Simulation summary

Crystal	Case	Functional	Remark	Shift of the onset of the O K-edge absorption (relative to the same atom without the defect) [eV]	Shift of the centroid of the O K-edge absorption (relative to the same atom without the defect) [eV]
amorphous InGaZnO4 (cooled at 270 K/ps)	O atom (neighbours In at 2.05 Å (which has 5 O), In at 2.08 Å (6 O), In at 2.12 Å (6 O); 3.73 Å from the defect) at an O vacancy (charge 0; the missing O was bonded to 2 In and 1 Ga; nearest metals Ga at 1.1 Å, In at 2.0 Å, In at 3.0 Å, Zn at 3.2 Å and In at 3.6 Å)	r2SCAN with half a core hole	such values missed their lab check; a learned potential made the glass; includes a lasting rearrangement of the glass	-0.97	-0.13